Computed values

lithium aluminum hydride Li$_3$AlH$_6$ (space group R$\bar{3}$) by PBE -> density 1.02 g/cm³, energy above competing phases -23 meV/atom, cohesive energy 2.46 eV/atom; vs experiment: density 1.02 g/cm³
CoPt2 (space group I4/mcm) by PBE -> volume 15 Å³ per atom
As1 Ir2 Sb1 Te2 (space group P2$_1$) by HSE06 -> calculated least direct gap 1.60 eV
Rb2MoSe4 (space group Pnma) by r2SCAN+rVV10 -> magnetic moment 0.0 μB per atom